| formula | symmetry | case | theory | result |
|---|---|---|---|---|
| Ti3W3Al2 | R32, no. 155 | (10-10)-oriented surface, 6.1 Å slab | hybrid DFT (HSE06) | N(E) within ~0.2 eV of E_F 0.584 states/eV per atom |
| Y3Ni2Si2 | Immm, no. 71 | (010)-oriented surface, 6.1 Å slab | DFT (r2SCAN) | N(E) within ~0.2 eV of E_F 1.028 states/eV per atom |
| V3Co7 | C2/m, no. 12 | - | r²SCAN+rVV10 | N(E) within ~0.2 eV of E_F 0.840 states/eV per atom |
| Sc2ZrAl6 | P6/mmm | - | SG4 | N(E) within ~0.2 eV of E_F 0.335 states/eV per atom |
| MgZrZn2 | Fm-3m, no. 225 | (110)-oriented surface, 20.7 Å slab | DFT (LDA) | N(E) within ~0.2 eV of E_F 0.430 states/eV per atom |
| YNiGeSi | Cmcm, no. 63 | (001)-oriented surface, 8.0 Å slab | rMS-RPBEl | N(E) within ~0.2 eV of E_F 0.486 states/eV per atom |
| TiMo2NbC4 | C2/m, no. 12 | (010)-oriented surface, 7.7 Å slab | DFT (r2SCAN) | N(E) within ~0.2 eV of E_F 0.526 states/eV per atom |
| Nb2CrMn | Fm-3m | (110) surface, 10.8 Å film | DFT (r2SCAN) | N(E) within ~0.2 eV of E_F 0.672 states/eV per atom; spin polarization near the Fermi level -38.20 %; maximum local spin moment 3.184 μ_B |